When fluorite-type AuIn2 is calculated with DFT (PBE), the density of states within about 0.2 eV of the Fermi level is 0.350 states/eV per atom, the mean Fermi velocity is 11.69 10⁵ m/s, the shear modulus (Hill average) is 17.57 GPa, the Young's modulus (Hill average) is 47.41 GPa, the elastic constant C11 is 73.77 GPa and the elastic constant C12 is 41.88 GPa.